Calculated properties

Compound	Space group	System	Method	Remark	Result
amorphous Ga-Zn-O with Ga:Zn = 2:1	-	O atom (neighbours Ga at 1.81 Å (which has 4 O), Ga at 1.86 Å (4 O), Zn at 1.99 Å (4 O)), pristine structure from quench run 6	HSE06 ΔSCF on r2SCAN geometries	not checked against measurements; a learned potential made the glass	O 1s XPS binding energy shift vs. the mean over O atoms in the defect-free film 0.22 eV
monoclinic ZrO2	P21/c	Ru on Zr's site, charge 0, spin 1, about C1 symmetry, nucleus: Zr with 7 O at 2.06 to 2.30 Å, 3.34 Å from the atom with the most spin	DFT-HSE06	hardly checked against measurements for such a metal; the isotropic part lacks core polarization	Zr-91 spin-dipolar hyperfine constant A<sub>dip</sub> (A∥ = A<sub>iso</sub> + 2A_dip) -0.73 MHz
(Mg, Ti) co-doped layered hexagonal GaN with 16.7% Mg and 16.7% Ti on the cation sites, layers held flat	-	epitaxially strained to the (0001) plane of the wurtzite phase at -2% biaxial strain, single Ga<sub>32</sub>Mg<sub>8</sub>Ti<sub>8</sub>N<sub>48</sub> SQS	HSE06 on r2SCAN+rVV10 geometries	not checked against measurements	anion-aligned VBM shift from the wurtzite film 0.29 eV; conduction-band edge referenced to that of the wurtzite film, with anion-site alignment 0.05 eV
aqueous cleavage of the Si-C bond of SiF3-CH2SiH3 (a cluster model of SiC or SiCO) by F⁻ with NH4⁺	-	associative route in 1 M pre-associated etchant with 3 extra explicit solvent waters	ωB97M-V/C-PCM//B3LYP-D4	this method missed its lab check	Gibbs energy of activation at 25 °C taken as the largest increase from the reactants or any preceding minimum on or off the reaction path 122.1 kJ mol⁻¹; base-10 logarithm of the per-bond Eyring rate in s⁻¹ at 25 °C and a pre-associated etchant concentration of 1 mol L⁻¹ -8.6
initially bare Al(110), then modified (added Cl: 1.1 per nm²)	-	recoil ejection of Cl from the surface, kick along the outward normal to the Cl atom, which has 1 Cl-Al bond to the surface and is outermost, 0.90 nm² cell at 0 K	r2SCAN molecular dynamics	this method missed its lab check on differences between elements' cohesive energies; the fragment may still share charge with the slab where its flight was stopped; from the kinematics of one elastic head-on hit from behind, so not a sputtering threshold	min. He ion impact energy for threshold recoil 13.3 eV; min. Ne ion impact energy for threshold recoil 5.24 eV; min. Ar ion impact energy for threshold recoil 4.86 eV; min. Kr ion impact energy for threshold recoil 5.80 eV; min. Xe ion impact energy for threshold recoil 7.23 eV; lowest primary electron energy able to impart the threshold recoil 73.0 keV
Ge-I	-	sulfur-vacancy complex (S<sub>Ge</sub>–Va<sub>Ge</sub>), total spin moment of 1 μB in the -1 charge state and 0 μB in the -2 charge state	DD-r2SCAN + one-dimensional multiphonon theory with HSE06 coupling	less sure for a partly filled level; depends on the cell's size; from an extrapolated curve; other routes probably dominate; such values missed their lab check badly, and real capture can be far faster	direct non-radiative multiphonon capture cross-section for electrons at 300 K, defect initially in charge state -1 5.9e-18 cm²
amorphous In-Ga-O with In:Ga = 1:5	-	O atom (bonded to 1 In and 2 Ga; 3.53 Å from the defect) at interstitial H (charge -1; as a hydroxyl; nearest metals Ga at 2.3 Å, Ga at 2.7 Å, Ga at 2.7 Å, Ga at 2.7 Å and In at 2.8 Å)	DFT-r2SCAN	not checked against measurements; a learned potential made the glass; metals trap two of the electrons, and in HSE06 such forms are almost never as stable as charge +1; includes a lasting rearrangement of the glass; without the cell's charged background, about 0.2 eV higher per unit of positive charge; with the core hole its sign may differ	O 1s BE shift (initial state only) vs. mean O BE of the defect-free film 0.28 eV; O 1s BE shift (initial state only, same atom, defective minus pristine) 0.09 eV
4H-SiC	P6<sub>3</sub>mc	arsenic-boron pair (As<sub>Si</sub>–B<sub>C</sub>), on the quasi-cubic site of C and the quasi-cubic site of Si, net spin 1 μB at charge +1 and 0 μB at charge 0	DFT-HSE06	the carrier changes its orbital on the way; such barriers missed their lab check, and real ones can be far lower	classical thermal barrier for hole capture from the 1D configuration-coordinate model, starting charge state 0 0.04 eV; Marcus barrier for hole capture in charge state 0 0.04 eV
Al(CH3) adsorbed on Al/Rh-terminated RhAl(110) precovered with 15.8 Al per nm²	-	1.01 nm² cell	rev-vdW-DF2	the surface itself rearranges	Bader charge on the adsorbate (net) 0.41 e; adsorption-induced work function change -0.11 eV; highest harmonic vibrational frequency of the adsorbate 3019 1/cm
capacitor at V = 0 (film: wurtzite Al<sub>0.67</sub>Sc<sub>0.33</sub>N (0001), both electrodes: TiN (111) with Ti termination)	-	8 cation planes thick, ordered alloy with zigzag chains of the rarer cation, rock-salt TiN strained to fit the film, single domain, with Si in place of all the outermost cations at its top interface	LDA on r2SCAN+rVV10 geometries	not checked against measurements; the electrode is strained by up to 5.6%; an interface reacted; carriers spilled into the film in r2SCAN+rVV10, so barriers and fields reflect a pinned band edge, not the interface; such voltages were far off in lab checks, mostly with the wrong sign	built-in bias V<sub>bi</sub> (TE minus BE electron barrier, D = 0) -0.43 V
cubic Al<sub>2</sub>Sc	Fd-3m	freestanding 0.36-nm-thick (110)-oriented thin film, 3-atomic-layer slab with two Al-terminated surfaces	RPBE on rescaled r2SCAN geometries	-	density of states at the Fermi level 0.870 states/(eV atom)
rhombohedral LaAlO3	R-3c	Sb on Al's site, net spin 0 μB at charge +2 and 1 μB at charge +1	DFT-HSE06	one charge is never the lowest (negative U)	configuration-coordinate difference ΔQ between the q = +2 and q = +1 equilibrium geometries 1.60 amu^½ Å; largest atom displacement on changing charge state, +2/+1 0.11 Å
splitting of surface-bound SiH<sub>3</sub>CH<sub>3</sub> into surface-bound SiH<sub>2</sub>CH<sub>3</sub> and H on the Co/Si-terminated (100) face of CoSi already carrying 13.7 adsorbed silicon atoms per square nanometer	-	in-plane cell area 1.17 nm²	RPBE//rev-vdW-DF2	it binds differently on the clean surface	difference in gas-referenced transition-state energy between the covered and clean surfaces (covered − clean) 1.23 eV
cubic IrAl	Pm-3m	vacancy-mediated ruthenium diffusion, initial configuration Ru on Al site plus V(Al), ground-state pair has Ru shifted to the Ir site	optB86b-vdW on r2SCAN geometries	not checked against measurements; the host rearranges differently round the pair and the lone vacancy	vacancy–solute binding energy, positive for attraction 0.05 eV
ordered Hf<sub>0.5</sub>Zr<sub>0.5</sub>O<sub>2</sub>	Pc	tantalum on the hafnium site (Ta<sub>Hf</sub>), polar orthorhombic phase, Hf and Zr in alternate (001) planes, charge -2, spin 1/2, about C1 symmetry, nucleus: Ta with 6 O at 2.06 to 2.36 Å, part of the defect and with the most spin	DD-PBE0 on HSE06 geometries	this charge is never the stable one	net unpaired spin inside the atomic Voronoi polyhedron 0.602 electrons
amorphous In-Ga-O with In:Ga = 1:2	-	O atom (bonded to 1 In and 2 Ga; 2.63 Å from the defect) at interstitial H (charge -1; as a hydroxyl; nearest metals Ga at 2.5 Å, Ga at 2.6 Å, In at 2.8 Å, In at 3.0 Å and In at 3.1 Å)	LAK on r2SCAN geometries	such values missed their lab check; a learned potential made the glass; metals trap two of the electrons, and in HSE06 such forms are almost never as stable as charge +1; includes a lasting rearrangement of the glass	NQCC C_Q for ¹⁷O 5.16 MHz